DFT results

Q: What does vdW-DF-cx give for a sheet of TiSSe (two layers, turned 180°, Se over Se)?
A: The vacuum work function is 5.6 eV.

Task: estimate the PBE result for Cd<sub>4</sub>AsPCl<sub>2</sub> [Pm] (2 + 2 superlattice).
Answer: cell volume per atom 31 A^3/atom

Task: estimate the PBE+D3(BJ) result for TiMoSe<sub>2</sub>S<sub>2</sub> [P3m1] (4 + 4 superlattice).
Answer: formation enthalpy -1.0 eV/atom

Task: estimate the SCAN result for Mn<sub>3</sub>Fe<sub>3</sub>SnGe [P-6m2] (1 + 1 superlattice) (remark: doubtful: it includes the strain energy of another functional's geometry).
Answer: formation enthalpy 0.1 eV/atom

Q: What does PBEsol give for Ag<sub>2</sub>CoSn [Pm]?
A: The formation enthalpy is 0.2 eV/atom.

Q: What does PBE give for Al<sub>2</sub>Ga<sub>2</sub>P<sub>3</sub>As [Pm] (2 + 2 superlattice)?
A: The cell volume per atom is 22 A^3/atom.

Q: What does PBEsol give for In<sub>2</sub>Al<sub>2</sub>SbAsP<sub>2</sub> [Pmm2] (2 + 2 superlattice)?
A: The theoretical density is 4.434 g cm⁻³, the ⟨d<sub>NN</sub>⟩ is 2.482 angstrom, the cell length a is 4.134 angstrom, the b lattice parameter is 16.73 angstrom, the lattice constant c is 5.873 angstrom and the average distance from As to its 4 nearest neighbors is 2.536 angstrom.

Task: estimate the PBE result for VSiC<sub>2</sub> [P6<sub>3</sub>mc].
Answer: formation enthalpy 0.1 eV/atom

Q: What does PET-OMat-S (machine-learned potential) give for HfTiZr2N4 [Cm] (1 + 1 superlattice)?
A: The G<sub>VRH</sub> is 134.1 GPa, the VRH-averaged elastic modulus E is 338.8 GPa, the maximum phonon frequency at Γ (simulation cell) is 538.5 cm⁻¹, the Hill-averaged Poisson ratio is 0.263, the longitudinal wave velocity of the polycrystalline aggregate is 7.039 km s⁻¹ and the shear sound speed (polycrystalline) is 3.990 km s⁻¹.

Task: estimate the r2SCAN result for PdCd<sub>2</sub>Zn [Pmm2].
Answer: DOS near E<sub>F</sub> (about ±0.4 eV) 0.305 states/eV per atom

Q: What does TPSS give for InNaO [P4/mmm] (remark: doubtful: it includes the strain energy of another functional's geometry)?
A: The formation enthalpy is -0.9 eV/atom.

Q: What does PBE give for Cu<sub>2</sub>TlInSe<sub>2</sub>S<sub>2</sub> [C2] (1 + 1 superlattice)?
A: The theoretical density is 5.735 g cm⁻³, the ⟨d<sub>NN</sub>⟩ is 2.420 angstrom, the cell length a is 8.134 angstrom, the b lattice parameter is 11.65 angstrom, the lattice constant c is 5.759 angstrom and the ∠(a, c) of the conventional cell is 134.8 degrees.

Q: What does PBE give for a two-dimensional crystal of WO<sub>2</sub> (two layers, turned 180°, O over W)?
A: The ionisation energy is 6.3 eV.

Q: What does rev-vdW-DF2 give for Sn2Ge2S3Se4Te [P3m1] (2 + 2 superlattice)?
A: The DOS near E<sub>F</sub> (about ±0.4 eV) is 0.336 states/eV per atom.

Task: estimate the MACE-MPA-0 (machine-learned potential) result for Fe<sub>2</sub>NiB<sub>3</sub> [Cmcm].
Answer: formation enthalpy -0.3 eV/atom

Task: estimate the HSE06 result for Bi2FeRuO6 [R3] (1 + 1 superlattice) (remark: doubtful).
Answer: calculated E<sub>gap</sub> 0.0 eV

Task: estimate the LDA result for a two-dimensional crystal of SnS<sub>2</sub> (two layers, parallel, S over Sn).
Answer: ionisation energy 6.9 eV

Task: estimate the LDA result for Pb [Fm-3m].
Answer: calculated E<sub>gap</sub> 0.0 eV
In experiments on Pb (Fm-3m), the band gap is 0 eV (a metal, no gap).

Task: estimate the PBE+D3(BJ) result for a sheet of Sb2SSeTe (two layers, parallel, Te over S) (remark: doubtful).
Answer: CBM depth below vacuum 5.6 eV

Q: What does PET-MAD-S 1.6+D3(BJ) (machine-learned potential) give for Sb4S2TeSeI4 [Pm, no. 6] (1/1 superlattice)?
A: The cell volume per atom is 32 A^3/atom.

Q: What does PET-MAD-S 1.6 (machine-learned potential) give for PtPdTe2Se2 [P2/m] (1 + 1 superlattice)?
A: The G<sub>VRH</sub> is 24.60 GPa, the VRH-averaged elastic modulus E is 62.50 GPa and the maximum phonon frequency at Γ (simulation cell) is 215.3 cm⁻¹.

Q: What does PET-OMat-S (machine-learned potential) give for Hf<sub>2</sub>ZrCN<sub>2</sub> [P3m1]?
A: The formation enthalpy is -1.6 eV/atom.

Task: estimate the PBEsol result for antifluorite Mg<sub>2</sub>Ge [Fm-3m].
Answer: formation enthalpy -0.3 eV/atom
When it is measured, the formation enthalpy is -115 kJ/mol (298 K, derived from thermodynamic data).

Task: estimate the LAK result for α-MnSO<sub>4</sub>.
Answer: net magnetization 0.8 μB/atom